{"compound": "h-boron nitride", "system": "Mg_{B}-C_{B} pair, q = +1, C1, experimental lattice constants", "method": "RPBE", "smallest bond length r(C–N) at the defect centre [Å]": 1.312}